HSE06-D3(BJ)//r²SCAN+rVV10 with a ωB97M-V cluster correction gives the etch step (*Si)SiI3 + HI(g) → *SiH + SiI4(g) (HI breaking the last Si-Si back bond; once the site has reacted with 2 HI) on Si(111) surface with each topmost Si atom bonded to one H atom (1.15 nm² surface cell) (remark: not checked against measurements; may include the relief of strain in an etched pit; other bonds change too) an energy change on forming the adsorbed products from the separated reactants of -1.01 eV.
optB88-vdW//rev-vdW-DF2 predicts that SiH2Cl2(ads) → SiHCl2(ads) + H(ads) on C54 TiSi2(111) (Si termination, CH3CH(CH3)O precoverage 4.4 nm⁻²) (surface cell area 1.36 nm²) (remark: not checked against measurements; the surface itself rearranges; the layer rearranges into a lower form than its reference; an adsorbed state may be short-lived; the layer rearranges into a higher form than its reference, and a lower one may exist; the layer has a lower arrangement that the search missed; the search may have missed a lower arrangement of the layer) has a reaction energy E_rxn, non-interacting separate adsorbates of 0.43 eV.
r²SCAN+rVV10//rev-vdW-DF2 gives the reaction Al(CH3CH(CH2)CH3)2(acac)* → Al(CH3CH(CH2)CH3)(acac)* + CH3CH(CH2)CH3* on Al/Cu-terminated θ-CuAl2(101) (acac: acetylacetonate) (remark: this method puts whole depositions too far uphill) a reaction energy E_rxn, non-interacting separate adsorbates of -0.87 eV.
optB88-vdW//rev-vdW-DF2 predicts that the reaction SiHCH3* → SiCH3* + H* on Sc/Si-terminated ScSi(010) (axes c < a < b) (remark: not checked against measurements) has a reaction energy E_rxn, non-interacting separate adsorbates of -0.18 eV.
RPBE//rev-vdW-DF2 predicts that the elementary step HI* → H* + I* over the silicon-terminated (112) facet of tetragonal WSi2 with chlorine preadsorbed at 4.8 atoms nm⁻² (surface cell area 1.24 nm²) (remark: not checked against measurements; the surface itself rearranges; the layer rearranges into a higher form than its reference, and a lower one may exist) has a reaction energy E_rxn, non-interacting separate adsorbates of -0.71 eV.
r²SCAN+rVV10//rev-vdW-DF2 gives RuH2(PF3)* dissociation to RuH(PF3)* + H* on the RuAl(110) surface exposing both Al and Ru (remark: this method puts whole depositions too far uphill; a ligand is bound by another atom than usual; the slab's lower magnetic state isn't used) a reaction energy E_rxn, non-interacting separate adsorbates of -0.43 eV.
r²SCAN+rVV10//rev-vdW-DF2 predicts that the reaction CH3C(CH3)NH* → CH3C(CH3)N* + H* on Al-terminated NiAl(100) (remark: not checked against measurements) has a reaction energy E_rxn, non-interacting separate adsorbates of -0.09 eV.
optB88-vdW//rev-vdW-DF2 predicts that the reaction CH3N(CH)CH* → CH3NCH* + CH* on Pt(111) (remark: not checked against measurements) has a reaction energy E_rxn, non-interacting separate adsorbates of -0.43 eV.
r²SCAN+rVV10 gives the reaction O-H* + O-ZnEt* → (O)2Zn* + C2H6 (later ligand exchange; following O-H* + ZnEt2 → O-ZnEt* + C2H6; the grafted Zn is bonded to two O of the surface) on a-InGaZnO4 surface, OH coverage 6.9 nm⁻² (1.16 nm² surface cell) (remark: not checked against measurements; one patch of a glass that a learned potential made) an energy change of reaction to the separated products at the most favorable site identified of 0.67 eV.
RPBE//r²SCAN+rVV10 gives the reaction H2O(g) + H* → OH* + H2(g) (exchange with a surface group; the molecule's H atom bonds to the surface group's H atom, and the rest of the molecule stays on the surface) at a surface Ga atom on GaN (10-10) surface, otherwise clean (1.32 nm² surface cell) (remark: not checked against measurements) a reaction energy ΔE, separated reactants → separated products of -0.34 eV.
HSE06-D3(BJ)//r²SCAN+rVV10 gives the reaction N-H* + Mg(EtCp)2 → N-Mg(EtCp)* + EtCpH (first ligand exchange) on β-Si3N4(0001) terminated with 6.0 NH2 and 6.0 NH groups per nm² (1.50 nm² supercell) (remark: not checked against measurements) an overall reaction energy ΔE (isolated reactants → isolated products) of -0.10 eV, a ΔE from infinitely separated reactants to infinitely separated products for the best of the sites tested of -0.56 eV and a pre-desorption reaction energy E_rxn (vs. separated reactants) of -0.07 eV.
rev-vdW-DF2 gives the reaction HI* → H* + I* on Ru(0001) precovered with 2.9 CH2CHCH2 per nm² (1.02 nm² cell) (remark: not checked against measurements) a reaction energy E_rxn, non-interacting separate adsorbates of -2.32 eV.